First-principles data

[AK13] AlGaPSb (No. 9): mean electron effective mass = 0.27 electron masses
[PBEsol] CoGeHfMn (No. 216): longitudinal speed of sound in a polycrystal = 5.386 km/s, transverse speed of sound in a polycrystal = 2.887 km/s, elastic Debye temperature = 407.8 K
[HSE06] MgTi (No. 129): density of states within about 0.2 eV of the Fermi level = 0.347 states/eV per atom
[PET-OMat-S (machine-learned potential)] CuGe2La2Ni (No. 187): shear modulus (Hill average) = 27.06 GPa, Young's modulus (Hill average) = 72.63 GPa, elastic constant C11 = 123.1 GPa, elastic constant C12 = 74.86 GPa, elastic constant C13 = 56.89 GPa, elastic constant C33 = 86.39 GPa
[r²SCAN+D3(BJ)] S2Se4SnZr2 (No. 156), -1.2% [11-20] uniaxial strain: lattice constant a = 3.750 Å, lattice constant c = 18.29 Å, density = 5.115 g/cm³, mean distance to the nearest neighbour = 2.632 Å, shortest distance from S to its first shell of neighbours = 2.559 Å, longest distance from S to its first shell of neighbours = 2.610 Å
[PET-OMAD-S (machine-learned potential)] ordered Sn0.4375Ge0.5625 (No. 156): elastic constant C44 = 20.38 GPa, Poisson's ratio (Hill average) = 0.295, Vickers hardness (empirical estimate) = 3.553 GPa, longitudinal speed of sound in a polycrystal = 3.824 km/s, transverse speed of sound in a polycrystal = 2.062 km/s, elastic Debye temperature = 226.1 K
[LDA] La2PtSe (R-3m): volume = 26.8 Å³ per atom
[PBEsol] AgAsSc2Se2 (No. 119): elastic constant C13 = 52.26 GPa, elastic constant C33 = 54.90 GPa, elastic constant C44 = 7.24 GPa, Poisson's ratio (Hill average) = 0.444, longitudinal speed of sound in a polycrystal = 3.812 km/s, transverse speed of sound in a polycrystal = 1.211 km/s
[PET-MAD-S 1.6 (machine-learned potential)] NaSnAs (P3m1): formation energy = -0.40 eV per atom
[HSE12s] Mo5Ti (No. 2): density of states within about 0.4 eV of the Fermi level = 0.466 states/eV per atom
[r²SCAN+D4] In4BiSb2Se (I-42m): computed band gap = 0.00 eV
[HSE06] Al2B2GaN5 (No. 44), under 2 GPa pressure: computed smallest direct gap = 4.156 eV
[LDA] LiNbO3-type magnesium titanate, -0.5% [0001] uniaxial strain: computed band gap = 3.37 eV [experiment: unstrained MgTiO3 (geikielite, R-3): band gap = 3.7 eV]
[r²SCAN+rVV10] Sb2Sn2Te5 (No. 164): lowest optical phonon at the zone centre (negative if imaginary) = 26.33 cm⁻¹
[r²SCAN+rVV10] CoO2SSi (No. 26), under 4 GPa pressure: volume = 11.1 Å³ per atom
[PET-MAD-S 1.6 (machine-learned potential)] Bi2CaCs2Mg (No. 115): volume = 42.2 Å³ per atom
[r2SCAN] CaNi3Zn2 (No. 191), lattice parameters set to CaNi3Al2 values: computed band gap = 0.00 eV
[revPBE0] BeCdHgTe3 (No. 44), lattice parameters set to BeHgZnTe3 values: computed band gap = 2.26 eV
[r2SCAN] Mg2Pd3Sc (No. 123), +1.5% [110] uniaxial strain: volume = 16.6 Å³ per atom
[r2SCAN] MgMn2Zn4O7 (R3m) (remark: not the ground state): volume = 12.2 Å³ per atom
[r²SCAN+D4] As2KMg2Na (No. 99): static dielectric constant = 13.7
[PBEsol] GeO8Si2Sn (No. 12): bulk modulus = 251 GPa
[r²SCAN+D3(BJ)-ATM] Hf2O8TiZr (No. 21): formation energy = -3.64 eV per atom
[rVV10] Tl3SeCl (C2/m): hole mass (harmonic mean over directions) = 0.434 m_e, shear modulus (Hill average) = 5.41 GPa, Young's modulus (Hill average) = 15.01 GPa, Poisson's ratio (Hill average) = 0.388, longitudinal speed of sound in a polycrystal = 2.002 km/s